Calculated properties

crystal & system & theory & result \\
\hline
HNMe2 adsorbed on 4H-SiC(0001), with one H on each top Si atom & molecularly adsorbed at 1.02 per nm² & r²SCAN+rVV10 & d_min(N_ads···H_surf), nonbonded 2.65 Å \\
NF3 adsorbed on hydroxylated α-quartz SiO2(0001) with 9.7 geminal OH groups per nm² & molecularly adsorbed at 0.70 per nm² & r²SCAN+rVV10 & d_min(N_ads···H_surf), nonbonded 2.86 Å; largest change in F-N bond length on adsorption -0.002 Å \\